GGA-PBE predicts that MnBaS3 (space group P63/mmc, #194) (NM calculation) has a lattice parameter a of 6.648 angstrom, a lattice parameter c of 5.572 angstrom, a ρ of 4.492 g/cm³ and a mean nearest-neighbour (NN) spacing of 2.505 angstrom.

LAK gives Al2GaYN4 (space group C2/m, #12) (uniaxially strained by +0.5% along [100]) (remark: doubtful: the cells may differ in a second way, such as a distortion that only some of them made, so their differences needn't come from the stated change) a direction-averaged hole mass mh (harmonic mean) of 0.494 m0, a strain energy of 6.727 meV per atom and a uniaxial stress σ (positive in tension) of 0.640 GPa.

GGA-PBEsol gives MoWRe2O12 (space group P4mm, #99) a lattice parameter a of 5.347 angstrom, a lattice parameter c of 7.569 angstrom and a ρ of 6.477 g/cm³.

GGA-PBE predicts that a nanosheet of BiSbSe3 (+2% in-plane biaxial strain) has a strain energy of 5.908 meV per atom and a mean in-plane 2D stress (positive = tensile) of 1.569 N/m.

r²SCAN predicts that Al3NAsSb (space group P3m1) has a density of states within about 0.2 eV of the Fermi energy of 0.131 states/eV per atom.

GGA-PBEsol predicts that ordered Sn0.25Si0.75O2 (space group P2/m, #10) (uniaxially strained by +1.5% along [001]) has a mean atomic volume of 8.9 Å^3/atom.

PBE+U gives VTiO4 (space group Cmmm, #65) (+1.6% (100) biaxial strain, out-of-plane dimension fixed) a net spin moment of 0.17 μ_B/atom.

GGA-PBE predicts that HfZrSi2 (space group P21/c) (remark: doubtful: it includes the strain energy of another functional's geometry) has a total energy with respect to the Pmn21-ordered phase of 0.641 meV per atom.

GGA-PBE predicts that a nanosheet of BiMnSbTe4 (+3.6% in-plane biaxial strain) (remark: doubtful: the gap is so narrow that the bands may be inverted) has a direction-averaged hole mass mh (harmonic mean) of 0.456 m0.

GGA-PBE gives TaTiBa2O6 (space group P4/mmm, #123) a ρ of 7.274 g/cm³, a mean nearest-neighbour (NN) spacing of 2.190 angstrom, a lattice parameter a of 4.085 angstrom, a lattice parameter c of 8.201 angstrom and a Ti-site bond length averaged over the 6 nearest neighbours of 2.056 angstrom.

GGA-PBEsol gives LaNiZn2 (space group Cmmm) a largest La–ligand distance in the first coordination shell of 3.382 angstrom.

LDA gives ordered Ga1.5Al0.5O3 (space group R3, #146) (-3% (0001) biaxial strain) a direction-averaged hole mass mh (harmonic mean) of 1.290 m0.